Calculated properties

At the PBEsol level, ordered In0.5Sc0.5N (P-4m2, #115) shows a hole eff. mass (directional harmonic avg.) of 1.103 m_0, an isotropic shear modulus μ (Hill approximation) of 44.05 GPa, an isotropic Young's modulus in the Voigt–Reuss–Hill (VRH) scheme of 119.7 GPa, a c11 of 232.5 GPa and a c12 of 76.31 GPa.